First-principles data

crystal  system  functional  remark  ω_harm [1/cm]
SiO₂(101) (α-cristobalite, 4.9 single silanols/nm²)  band of the O-H stretch of OH bonded to Hf (the highest in wavenumber of 3 such; one mode per cell) at the reacting site before the step Hf-O-H* + AlMe3 → Hf-O-AlMe2* + CH4 (earlier: HfCl4 binds at O-H and loses Cl as HCl, then H2O replaces the grafted group's Cl with OH, releasing HCl (three times)), in-plane cell area of 1.6 nm²  rev-vdW-DF2  such values missed their lab check in r2SCAN+rVV10  3804